When tetragonal Pt$_5$GeP in P4/mmm, no. 123 is calculated with r²SCAN+SOC, the average DOS within approximately ±0.4 eV of the Fermi level is 0.431 states/eV per atom.

We ran BEEF-vdW on a neutral Al vacancy (site 3 of 3) in Sr2Zn3InAl4 in P-4m2 (30-atom cell) and found that its average DOS within approximately ±0.4 eV of the Fermi level is 0.386 states/eV per atom.

We ran PBEsol on Re on the Sn site in ζ′-Au$_5$Sn (substituted fraction x = 1/4) and found that its average DOS within approximately ±0.4 eV of the Fermi level is 0.437 states/eV per atom.

We ran LDA on P on the Se site (next to 1 Hf and 2 Ta) in monoclinic TiHf$_2$TaSe$_8$ in C2/m, no. 12 (substituted fraction x = 1/24) and found that its average DOS within approximately ±0.4 eV of the Fermi level is 0.357 states/eV per atom.

We ran r2SCAN on a neutral missing Si atom in monoclinic Cu$_3$Si in C2/m, no. 12 (32 atoms per supercell) and found that its average DOS within approximately ±0.4 eV of the Fermi level is 0.278 states/eV per atom.

We ran PBEsol on monoclinic Y$_6$AuAg$_5$ in P2/m, no. 10 and found that its average DOS within approximately ±0.4 eV of the Fermi level is 0.779 states/eV per atom.

We ran r²SCAN+SOC on CaCd2 in P63/mmc and found that its average DOS within approximately ±0.4 eV of the Fermi level is 0.458 states/eV per atom.

When monoclinic Ba$_2$SrTaO$_6$ in P2$_1$/c, no. 14 is calculated with PBEsol, the average DOS within approximately ±0.4 eV of the Fermi level is 0.984 states/eV per atom.

We ran PBEsol on S on the P site (3-fold site) in trigonal Mg$_3$Cu$_2$Zn$_2$P$_4$ in P$\bar{3}$m1, no. 164 (substituted fraction x = 1/12) and found that its average DOS within approximately ±0.4 eV of the Fermi level is 0.151 states/eV per atom.

When a neutral Np vacancy in NpAs2 in P4/nmm (24-atom cell) is calculated with HISS, the average DOS within approximately ±0.4 eV of the Fermi level is 0.389 states/eV per atom, the spin polarisation in the vicinity of the Fermi level is 3.30 % and the largest single-site spin moment (m$_{max}$) is 2.931 μ_B.

We ran r2SCAN on orthorhombic TiMoAuAl in Pmmm, no. 47 and found that its average DOS within approximately ±0.4 eV of the Fermi level is 0.598 states/eV per atom.

We ran r2SCAN on orthorhombic TaW$_2$Mo in Imm2, no. 44 and found that its average DOS within approximately ±0.4 eV of the Fermi level is 0.397 states/eV per atom.

We ran HISS on TaNbMnB4 in Imm2 and found that its average DOS within approximately ±0.4 eV of the Fermi level is 0.185 states/eV per atom, its spin polarisation in the vicinity of the Fermi level is 9.45 % and its largest single-site spin moment (m$_{max}$) is 3.365 μ_B.

When tetragonal FeNi$_2$ in I4$_1$/amd, no. 141 is calculated with r2SCAN, the average DOS within approximately ±0.4 eV of the Fermi level is 0.690 states/eV per atom, the spin polarisation in the vicinity of the Fermi level is -59.13 % and the largest single-site spin moment (m$_{max}$) is 3.100 μ_B.

When Cd on the Ga site in tetragonal Mg$_4$RhGa in I4/mcm, no. 140 (substituted fraction x = 1/4) is calculated with OFR2, the average DOS within approximately ±0.4 eV of the Fermi level is 0.399 states/eV per atom.

We ran HSE06 on tetragonal BaInAuGe$_2$ in I4mm, no. 107 and found that its average DOS within approximately ±0.4 eV of the Fermi level is 0.313 states/eV per atom.